Calculated properties

[ωB97M-V/SMD//B3LYP-D4 with 12 explicit outer waters and a learned potential's vibrations] the aqueous conversion of [VF(OH)3(H2O)2]⁻ (octahedral, triplet) to [VF(OH)3(H2O)]⁻ (trigonal bipyramidal, triplet), balanced by liquid water (remark: not checked against measurements; unsure by about 10 kJ/mol): standard Gibbs energy change at 25 °C = 4.0 kJ/mol
[PW6B95-D3(BJ)//ωB97X-D3(BJ)] gas-phase proton-transfer reaction RhF6 + CH3CH2OH → Rh(CH3CH2O)F5 + HF (remark: the same calculation in ωB97M-V missed its lab check on activation energies): activation enthalpy at 298 K (from separated reactants, quartet path) = -47.5 kJ/mol
[LDA] Mg-doped polar orthorhombic Hf0.75Zr0.25O2 (Pca2₁) with Mg on 6.25% of cation sites and charge-compensating vacancies on 3.12% of O sites, stress-free, one quasi-random Hf23Zr7Mg2O62 cell, single domain, axis 1 the long one and 3 along the polarization as counted from fluorite (remark: not checked against measurements): piezoelectric constant e33 = -0.93 C/m², piezoelectric constant e31 = -0.41 C/m², piezoelectric constant e32 = -1.02 C/m², piezoelectric constant e15 = 0.07 C/m², piezoelectric constant e24 = 0.75 C/m²
[r2SCAN+rVV10 with PBEsol's Born charges and ε∞] perovskite-phase BaZrO3 with 2 scandium substituted for zirconium and 1 oxygen vacancy for every 8 formula units, lowest arrangement found, stress-free, space group P4/mmm, pseudocubic axes a ≤ b ≤ c, single domain at 0 K and fixed strain (remark: not checked against measurements; functionals disagree on whether it's polar; its symmetry isn't settled): permittivity between fields of ±1 MV/cm (along c) = 42.8, polarization induced by 1 MV/cm (along c) = 3.70 μC/cm², energy density stored at 1 MV/cm (along c) = 1.84 J/cm³
[ωB97X-D3(BJ)] the transition state of the gas-phase ligand exchange TaCl5 + Ga(CH3)3 → Ta(CH3)Cl4 + Ga(CH3)2Cl, singlet path, step 1 of 2: Ta-Cl distance (bond that the reaction breaks) = 2.34 Å, Ta-Cl Mayer bond order (bond that the reaction breaks) = 1.02, Ga-C distance (bond that the reaction breaks) = 1.99 Å, Ga-C Mayer bond order (bond that the reaction breaks) = 0.99, Ta-C distance (bond that the reaction forms) = 3.87 Å, Ta-C Mayer bond order (bond that the reaction forms) = 0.04
[r2SCAN+rVV10] H2 on an aminated monoclinic HfO2(001) slab with 3.8 bridging NH2 and 3.8 bridging OH per nm², coverage 0.95 per nm², intact (remark: the surface is metastable, as it has a lower form): deformation energy of the surface = 0.00 eV, deformation energy of the adsorbate = 0.00 eV, interaction energy of the deformed adsorbate and surface = -0.13 eV, nonlocal dispersion term of the adsorption energy = -0.06 eV, zero-point energy change on adsorption = 0.08 eV, highest harmonic wavenumber of the adsorbate = 4312 cm-1
[HSE06 on r2SCAN geometries] amorphous oxide of Ga and Zn in the atomic ratio 2:1, Ga atom (bonded to 4 O; 3.76 Å from the defect) at an O vacancy (charge 0; the missing O was bonded to 2 Ga and 1 Zn; nearest metals Ga at 1.2 Å, Ga at 1.5 Å, Zn at 2.7 Å, Ga at 3.5 Å and Zn at 3.6 Å) (remark: such values missed their lab check; a learned potential made the glass; includes a lasting rearrangement of the glass): quadrupole coupling C_Q of ⁷¹Ga = 10.5 MHz
[r2SCAN+rVV10] antipolar Pbca polymorph of ZrO2 containing 12.5% gadolinium in its cation sublattice and 6.25% fluorine in its anion sublattice, stress-free, one quasi-random Zr28Gd4O60F4 cell (remark: not checked against measurements): shortest edge of the pseudocubic cell = 5.094 Å, middle edge of the pseudocubic cell = 5.149 Å, longest edge of the pseudocubic cell = 5.295 Å
[RPBE] boundary diffusion of Si in fcc Cu along the Σ11 (113)[1-10] symmetric tilt boundary (remark: the same calculation in r2SCAN missed its lab check): energy of the substitutional Si above the most stable state of Si there = 0.00 eV, energy of the pair of substitutional Si and a vacancy on Cu sites above the most stable state of Si there = 0.76 eV, energy of the Si interstitial or interstitialcy above the most stable state of Si there = 1.12 eV
[rev-vdW-DF2] adsorbed CH3 on RhAl(110) (mixed Al/Rh termination, Cl precoverage 5.9 nm⁻²), 1.01 nm² cell: shortest bond from adsorbate C to surface Rh = 2.19 Å, C-H bond length within the adsorbate = 1.10 Å
[LC-ωPBE-D3(BJ)/SMD//B3LYP-D4 with no outer waters and a literature proton hydration energy] loss of H⁺ from [Ta(C2H3O2)(OH)5]⁻ to give [TaO(C2H3O2)(OH)4]²⁻ in aqueous solution, ligand, in any protonation state: acetate (remark: the same calculation in ωB97M-V/SMD missed its lab check; the method's mean absolute error on like measurements is 4.1 log units): pKa at 25 °C = 11.7
[r2SCAN-D4/SMD//B3LYP-D4 with no outer waters] the aqueous conversion of [Hg(C2H3O2)2(H2O)2] (distorted seesaw, singlet, ligand bound by 2 carboxyl O) to [Hg(C2H3O2)2(H2O)] (T-shaped, singlet, ligand bound by 2 carboxyl O), balanced by liquid water; ligand, in any protonation state: acetate (remark: not checked against measurements): standard Gibbs energy change at 25 °C = -6.3 kJ/mol
[HSE06 on r2SCAN geometries] amorphous oxide of In and Zn in the atomic ratio 2:1, O atom (of a hydroxyl; neighbours In at 2.28 Å (which has 6 O), In at 2.36 Å (6 O), In at 2.53 Å (4 O); H at 0.995 Å; 0.99 Å from the defect) at interstitial H (charge -1; as a hydroxyl; nearest metals In at 2.4 Å, In at 2.7 Å, In at 2.7 Å, In at 2.8 Å and Zn at 2.8 Å) (remark: such values missed their lab check; a learned potential made the glass; the structure isn't a minimum in HSE06; it may ionize in a larger cell; metals trap two of the electrons, and in HSE06 such forms are almost never as stable as charge +1): quadrupole coupling C_Q of ¹⁷O = -4.79 MHz, field-gradient asymmetry η = 0.45
[PBEsol on HSE06 geometries] beta-gallium oxide, Ge_Ga-Zn_Ga pair, charge +1, spin 1/2, on the Ga site with 4 O at a mean 1.84 Å and the Ga site with 4 O at a mean 1.84 Å, about C1 symmetry: net spin on all the Ga atoms = -0.01 electrons, net spin on all the Ge atoms = 0.00 electrons, net spin on all the O atoms = 1.00 electrons, net spin on all the Zn atoms = 0.02 electrons
[HSE06 on r2SCAN geometries] amorphous oxide of In and Ga in the atomic ratio 1:5, O atom (bonded to 1 In and 2 Ga; 3.10 Å from the defect) at an O vacancy (charge +2; the missing O was bonded to 1 In and 2 Ga; nearest metals Ga at 1.7 Å, Ga at 2.3 Å, In at 2.5 Å, Ga at 3.0 Å and Ga at 3.2 Å) (remark: such values missed their lab check; a learned potential made the glass; the sign means little, as η is near 1): quadrupole coupling C_Q of ¹⁷O = 4.40 MHz
[a mean-field microkinetic model on r2SCAN+rVV10//rev-vdW-DF2 (worse than guessing on published processes)] thermal ALD of NiSi on Ni/Si-terminated NiSi(010) (axes b < a < c) from Ni(Me-amd)2, then SiHCl3, then H2, doses: 10 Pa for 2 s then 100 Pa for 10 s then 100 Pa for 10 s, with 5 s purges, Me-amd: N,N'-dimethylacetamidinate (remark: this model missed its lab check; growth from the precursor alone may be false; the precursor already loosens a ligand as it lands; the model has no sink for the precursor's carbon, so any that stays limits growth; saturation is unsure, as dense layers rebuild the surface; unlimited, CVD-like growth from an endless supply of gas, off the film's composition, with solid C favoured): net Ni growth per cycle (200 °C) = 0.19 atoms/nm², net Si growth per cycle (200 °C) = 0.070 atoms/nm², net Ni growth per cycle (300 °C) = 32 atoms/nm², net Si growth per cycle (300 °C) = 0.57 atoms/nm²